Crystal	Symmetry	Theory	Result
BaCaSe2	P4/nmm, tetragonal	r2SCAN+rVV10	magnitude of e²qQ/h at the Ca site 2.23 MHz; highest NQR transition frequency for Ca 0.478 MHz
Ti6NiIn2	P-62m, hexagonal	DFT-r2SCAN	magnitude of e²qQ/h at the In site 309 MHz; highest NQR transition frequency for In 51.4 MHz
Ca3Cu2Ge2P4	P-3m1	r2SCAN+rVV10	magnitude of e²qQ/h at the Ge site 19.1 MHz; highest NQR transition frequency for Ge 3.18 MHz
Mn2GeC	P63/mmc	DFT-r2SCAN	magnitude of e²qQ/h at the Ge site 70.0 MHz; highest NQR transition frequency for Ge 11.7 MHz; Vzz(C) 0.50 ×10²¹ V/m²; asymmetry parameter η of the C EFG tensor 0.00
KLi2AsBr6	R-3, rhombohedral	r2SCAN+rVV10	magnitude of e²qQ/h at the Li site 0.0092 MHz; highest NQR transition frequency for Li 0.0046 MHz; Vzz(As) -0.20 ×10²¹ V/m²; asymmetry parameter η of the As EFG tensor 0.00; magnitude of e²qQ/h at the As site 1.52 MHz; highest NQR transition frequency for As 0.760 MHz
NaLi3MnN3	R-3, rhombohedral	DFT-r2SCAN	magnitude of e²qQ/h at the Li site 0.134 MHz; highest NQR transition frequency for Li 0.070 MHz; Vzz(Mn) 3.78 ×10²¹ V/m²; asymmetry parameter η of the Mn EFG tensor 0.00; magnitude of e²qQ/h at the Mn site 30.2 MHz; highest NQR transition frequency for Mn 9.05 MHz
BiCuO3	Pnma, orthorhombic	DFT-r2SCAN	magnitude of e²qQ/h at the Cu site 50.6 MHz; highest NQR transition frequency for Cu 26.6 MHz
SrVO3	I4/mcm, tetragonal	r2SCAN+U	magnitude of e²qQ/h at the V site 3.84 MHz; highest NQR transition frequency for V 0.771 MHz
C7H5Br2NS	P2_1/c, monoclinic	r2SCAN+rVV10	magnitude of e²qQ/h at the S site 30.6 MHz; highest NQR transition frequency for S 16.6 MHz
KNaSnS2	C2/m, monoclinic	r2SCAN+rVV10	magnitude of e²qQ/h at the Na site 0.533 MHz; highest NQR transition frequency for Na 0.275 MHz; Vzz(Sn) -23.9 ×10²¹ V/m²; asymmetry parameter η of the Sn EFG tensor 0.28
MgCu2Ga	P6_3/mmc, hexagonal	DFT-r2SCAN	magnitude of e²qQ/h at the Cu site 5.96 MHz; highest NQR transition frequency for Cu 2.98 MHz; Vzz(Ga) 13.0 ×10²¹ V/m²; asymmetry parameter η of the Ga EFG tensor 0.00; magnitude of e²qQ/h at the Ga site 53.6 MHz; highest NQR transition frequency for Ga 26.8 MHz
RbKTiO3	P2_1/m, monoclinic	DFT-r2SCAN	magnitude of e²qQ/h at the K site 3.61 MHz; highest NQR transition frequency for K 1.85 MHz; Vzz(Ti) 1.93 ×10²¹ V/m²; asymmetry parameter η of the Ti EFG tensor 0.68; magnitude of e²qQ/h at the Ti site 11.5 MHz; highest NQR transition frequency for Ti 2.34 MHz
La2CoSb4	P-4m2, tetragonal	r2SCAN+rVV10	magnitude of e²qQ/h at the Co site 23.6 MHz; highest NQR transition frequency for Co 4.94 MHz
BaIn2ZrF8	P2/m, monoclinic	DFT-r2SCAN	magnitude of e²qQ/h at the In site 117 MHz; highest NQR transition frequency for In 19.4 MHz; Vzz(Zr) 14.3 ×10²¹ V/m²; asymmetry parameter η of the Zr EFG tensor 0.30; magnitude of e²qQ/h at the Zr site 60.9 MHz; highest NQR transition frequency for Zr 18.0 MHz
ScPd2Zn2	C2/m, monoclinic	DFT-r2SCAN	magnitude of e²qQ/h at the Pd site 87.9 MHz; highest NQR transition frequency for Pd 26.2 MHz; Vzz(Zn) 4.29 ×10²¹ V/m²; asymmetry parameter η of the Zn EFG tensor 0.89; magnitude of e²qQ/h at the Zn site 12.7 MHz; highest NQR transition frequency for Zn 3.41 MHz
RbNaLa2Br8	P2/m, monoclinic	r2SCAN+rVV10	magnitude of e²qQ/h at the Na site 2.02 MHz; highest NQR transition frequency for Na 1.03 MHz; Vzz(La) 9.98 ×10²¹ V/m²; asymmetry parameter η of the La EFG tensor 0.99; magnitude of e²qQ/h at the La site 49.7 MHz; highest NQR transition frequency for La 9.52 MHz
ScCrO2Br2	Pmm2, orthorhombic	r2SCAN+U+rVV10	magnitude of e²qQ/h at the Cr site 9.60 MHz; highest NQR transition frequency for Cr 4.88 MHz
SrLaAlS4	P2_1/m, monoclinic	DFT-r2SCAN	magnitude of e²qQ/h at the La site 51.9 MHz; highest NQR transition frequency for La 10.0 MHz; Vzz(Al) -0.72 ×10²¹ V/m²; asymmetry parameter η of the Al EFG tensor 0.39; magnitude of e²qQ/h at the Al site 2.55 MHz; highest NQR transition frequency for Al 0.742 MHz
(ClO2)SbF6	P2/c, monoclinic	r2SCAN+rVV10	magnitude of e²qQ/h at the Cl site 38.1 MHz; highest NQR transition frequency for Cl 19.2 MHz; Vzz(O) -16.1 ×10²¹ V/m²; asymmetry parameter η of the O EFG tensor 0.26; magnitude of e²qQ/h at the O site 9.96 MHz; highest NQR transition frequency for O 2.95 MHz
Nb2NiSe5	Cmcm, orthorhombic	r2SCAN+rVV10	magnitude of e²qQ/h at the Nb site 31.1 MHz; highest NQR transition frequency for Nb 5.07 MHz
SrLaC4	C2/m, monoclinic	DFT-r2SCAN	magnitude of e²qQ/h at the La site 67.0 MHz; highest NQR transition frequency for La 14.3 MHz
C4H8MnN2O6	C2/c, monoclinic	r2SCAN+U+rVV10	magnitude of e²qQ/h at the Mn site 6.82 MHz; highest NQR transition frequency for Mn 1.98 MHz
VMoB2	Pmc21	DFT-r2SCAN	magnitude of e²qQ/h at the Mo site 1.21 MHz; highest NQR transition frequency for Mo 0.351 MHz
Ti2Ir3Al2	R-3m, rhombohedral	DFT-r2SCAN	magnitude of e²qQ/h at the Al site 7.67 MHz; highest NQR transition frequency for Al 2.30 MHz
NaCaY(SO4)3	R3c, rhombohedral	DFT-r2SCAN	magnitude of e²qQ/h at the S site 2.75 MHz; highest NQR transition frequency for S 1.49 MHz
Gd3ONSe2	C2/m, monoclinic	DFT-r2SCAN	magnitude of e²qQ/h at the N site 0.814 MHz; highest NQR transition frequency for N 0.628 MHz
C7H14INaO6	C222_1, orthorhombic	r2SCAN+rVV10	magnitude of e²qQ/h at the I site 134 MHz; highest NQR transition frequency for I 38.2 MHz
HfTiCSe	P6_3mc, hexagonal	DFT-r2SCAN	magnitude of e²qQ/h at the Ti site 5.15 MHz; highest NQR transition frequency for Ti 1.10 MHz; Vzz(C) 0.29 ×10²¹ V/m²; asymmetry parameter η of the C EFG tensor 0.00; Vzz(Se) 7.57 ×10²¹ V/m²; asymmetry parameter η of the Se EFG tensor 0.00
LaNiCuSn2	P4/nmm, tetragonal	DFT-r2SCAN	magnitude of e²qQ/h at the Ni site 1.88 MHz; highest NQR transition frequency for Ni 0.941 MHz; Vzz(Cu) -0.14 ×10²¹ V/m²; asymmetry parameter η of the Cu EFG tensor 0.00; magnitude of e²qQ/h at the Cu site 0.747 MHz; highest NQR transition frequency for Cu 0.374 MHz
Ti4VGe3	I4/mcm	DFT-r2SCAN	magnitude of e²qQ/h at the V site 5.00 MHz; highest NQR transition frequency for V 1.07 MHz
LaRu2Zn2B	P4/mmm, tetragonal	DFT-r2SCAN	magnitude of e²qQ/h at the Ru site 142 MHz; highest NQR transition frequency for Ru 40.7 MHz; Vzz(Zn) -2.49 ×10²¹ V/m²; asymmetry parameter η of the Zn EFG tensor 0.00; magnitude of e²qQ/h at the Zn site 7.35 MHz; highest NQR transition frequency for Zn 2.21 MHz
LaMgPt2Al	I-4m2, tetragonal	DFT-r2SCAN	magnitude of e²qQ/h at the Mg site 1.65 MHz; highest NQR transition frequency for Mg 0.496 MHz; Vzz(Al) -0.54 ×10²¹ V/m²; asymmetry parameter η of the Al EFG tensor 0.00; magnitude of e²qQ/h at the Al site 1.91 MHz; highest NQR transition frequency for Al 0.572 MHz